As4 La1 U3 [Pm-3m] by DFT-PBEsol => total magnetic moment per atom 0.91 μ_B/atom
(110) Al5 Co1 Cu3 Ni1 surface [P4mm], 6.2-Å-thick slab by DFT (LDA) => total magnetic moment per atom 0.00 μ_B/atom